First-principles data

Calculations on the (010) surface plane of Sr2ZnAl3 in Cm (9.4 Å thick film) with r2SCAN meta-GGA yield a density of states within about 0.2 eV of the Fermi level of 0.666 states/eV per atom. Calculations on the (100) surface plane of LaRuIrB2 in I-4m2 (7.8 Å thick film) with r2SCAN meta-GGA yield a density of states within about 0.2 eV of the Fermi level of 0.467 states/eV per atom. With HSE06 hybrid DFT, we obtain for the (11-20) surface plane of HfTa3C2As2 in P3m1 (5.0 Å thick film) a density of states within about 0.2 eV of the Fermi level of 0.416 states/eV per atom. With HSE06 hybrid DFT, we obtain for a (001) surface slab of TiPt4 (film thickness ~14 Å, plane indexed on the ordered lattice) a density of states within about 0.2 eV of the Fermi level of 0.519 states/eV per atom. With r²SCAN+SOC, we obtain for the (100) surface plane of Sc3SeS2 in Immm (5.5 Å thick film) a density of states within about 0.2 eV of the Fermi level of 0.586 states/eV per atom. Calculations on the (010) surface plane of RuCo4Ni in Amm2 (6.3 Å thick film) with HSE06 hybrid DFT yield a density of states within about 0.2 eV of the Fermi level of 0.206 states/eV per atom, a spin polarisation near the Fermi level of 2.58 % and a largest spin moment on one atom of 2.235 μB. Calculations on the (001) surface plane of Ir2In5 in C2/c (7.6 Å thick film) with r2SCAN meta-GGA yield a density of states within about 0.2 eV of the Fermi level of 0.425 states/eV per atom. Calculations on BaPd5Ga2 in Immm with HSE06 hybrid DFT yield a density of states within about 0.2 eV of the Fermi level of 0.234 states/eV per atom. Calculations on the (100) surface of Rh2PtIn in I4/mmm (8.0 Å film) with GGA-PBEsol yield a density of states within about 0.2 eV of the Fermi level of 1.267 states/eV per atom. Calculations on the (110) surface plane of Mg2ScZn in P4mm (17.8 Å thick film) with HSEsol yield a density of states within about 0.2 eV of the Fermi level of 0.443 states/eV per atom. Calculations on the (010) surface plane of ZrNbNiP in P2_1/m (8.9 Å thick film) with r2SCAN meta-GGA yield a density of states within about 0.2 eV of the Fermi level of 0.906 states/eV per atom. Calculations on the (100) surface plane of TaNbPd in P4/nmm (6.5 Å thick film) with r²SCAN+SOC yield a density of states within about 0.2 eV of the Fermi level of 1.121 states/eV per atom. Calculations on the (001) surface plane of Au5Ag6Cu in Immm (12.0 Å thick film) with r2SCAN meta-GGA yield a density of states within about 0.2 eV of the Fermi level of 0.268 states/eV per atom. Calculations on a (010) surface slab of CaAuZn2 (slab thickness of about 10 Å, indexed in the ordered cell, Ca atoms nearest the surface replaced with Li) with BEEF-vdW (remark: doubtful) yield a density of states within about 0.2 eV of the Fermi level of 0.389 states/eV per atom. Calculations on FeCo3Pd3 in Imm2 with GGA-PBEsol yield a density of states within about 0.2 eV of the Fermi level of 0.835 states/eV per atom, a spin polarisation near the Fermi level of -67.67 %, a shear modulus (Hill average) of 85.59 GPa, a Young's modulus (Hill average) of 226.1 GPa, a largest spin moment on one atom of 2.844 μB and a Poisson's ratio (Hill average) of 0.321. Calculations on the (010) surface plane of Nb4Ni in Fmmm (8.6 Å thick film) with SOGGA yield a density of states within about 0.2 eV of the Fermi level of 1.138 states/eV per atom. With GGA-PBEsol, we obtain for the (11-20) surface plane of CaLaRh4In2 in P-6m2 (11.3 Å thick film) a density of states within about 0.2 eV of the Fermi level of 0.734 states/eV per atom. Calculations on the (100) surface plane of Ta5Pt in C2/m (9.6 Å thick film) with GGA-PBEsol (remark: doubtful: the cells may differ in a second way, such as a distortion that only some of them made, so their differences needn't come from the stated change) yield a density of states within about 0.2 eV of the Fermi level of 1.194 states/eV per atom. Calculations on the (110) surface of Li4IrO5 in I4/m (9.4 Å film) with HSE06 hybrid DFT yield a density of states within about 0.2 eV of the Fermi level of 0.261 states/eV per atom. Calculations on the (110) surface of La5AgIn4 in P4/mmm (5.2 Å film) with GGA-PBEsol yield a density of states within about 0.2 eV of the Fermi level of 1.164 states/eV per atom. Calculations on the (100) surface plane of LaTiSb2 in P4/nmm (12.7 Å thick film) with GGA-PBEsol yield a density of states within about 0.2 eV of the Fermi level of 1.013 states/eV per atom. Calculations on the (11-20) surface of SrCaPtAl in R3m (10.8 Å film) with TM yield a density of states within about 0.2 eV of the Fermi level of 0.809 states/eV per atom. With WC, we obtain for MgZr2Rh in P4mm a density of states within about 0.2 eV of the Fermi level of 0.498 states/eV per atom and a mean Fermi velocity of 3.808 10⁵ m/s. Calculations on the (10-11) surface plane of Ti2Ta in P6/mmm (4.5 Å thick film) with HSEsol (remark: doubtful: the cells may differ in a second way, such as a distortion that only some of them made, so their differences needn't come from the stated change) yield a density of states within about 0.2 eV of the Fermi level of 1.166 states/eV per atom. With DFT-LDA, we obtain for a two-dimensional crystal of Zr2Sn3S3Se7 in Cm (1-layer-thick film) a density of states within about 0.2 eV of the Fermi level of 0.165 states/eV per atom. Calculations on the (11-20) surface plane of Ta7Mo in R-3m (11.5 Å thick film) with SOGGA yield a density of states within about 0.2 eV of the Fermi level of 1.174 states/eV per atom. With r2SCAN meta-GGA, we obtain for the (101) surface plane of Ru4RhAl5 in P4/m (10.8 Å thick film) a density of states within about 0.2 eV of the Fermi level of 0.742 states/eV per atom. Calculations on the (110) surface plane of ScPtSn in F-43m (6.7 Å thick film) with BEEF-vdW yield a density of states within about 0.2 eV of the Fermi level of 1.008 states/eV per atom. With r2SCAN meta-GGA, we obtain for a (10-11) surface slab of Pt2Sn5 (thickness: approx. 8 Å) a density of states within about 0.2 eV of the Fermi level of 0.401 states/eV per atom. Calculations on the (100) surface plane of BaAg2Ge2 in I4/mmm (9.1 Å thick film) with DFT-LDA yield a density of states within about 0.2 eV of the Fermi level of 0.431 states/eV per atom. Calculations on RuCrO4 in Cmmm with r²SCAN+rVV10 (remark: doubtful) yield a density of states within about 0.2 eV of the Fermi level of 0.337 states/eV per atom, a spin polarisation near the Fermi level of 60.59 % and a largest spin moment on one atom of 2.066 μB. With GGA-PBEsol, we obtain for AgCuNiSn in Ama2 a density of states within about 0.2 eV of the Fermi level of 0.399 states/eV per atom.